compound	system	functional	remark	result
amorphous SiO2 with 4.1 OH per nm²	surface O atom (bonded to Si; accepting an H bond from O; 0.7 Å below the adsorbate-free surface's top heavy atom) beside intact adsorbed OH, coverage 0.69 per nm²	r2SCAN ΔSCF on r2SCAN+rVV10 geometries	its lab check passed, but had no case like this; one small patch, and a learned potential made the glass; the surface is metastable, as it has a lower form; a bond of the surface opens; less sure, as electrons probably drifted into a level that the hole pulls down; about the mean of a spin-split line	binding energy Eb of the oxygen 1s level with respect to the vacuum level of the surface without adsorbates (calibrated to one measured line) 539.66 eV; O 1s chemical shift referenced to the substrate's own O 1s line 1.46 eV; relaxation contribution to the O 1s chemical shift with respect to the substrate peak 0.44 eV
Si(100)-(2×1), with one OH and one H on each dimer, and every OH on the same side of the row	O atom (in C4H12O4Ti; bonded to C and Ti; accepting an H bond from O) of reacted Ti(OMe)4 (turned into C4H13O5Ti (with OH from the slab, on Si)), coverage 0.85 per nm²	HSE06 ΔSCF on r2SCAN+rVV10 geometries	its lab check passed, but had no case like this; the surface is metastable, as it has a lower form; other products may be lower	binding energy Eb of the oxygen 1s level with respect to the vacuum level of the surface without adsorbates (calibrated to one measured line) 535.65 eV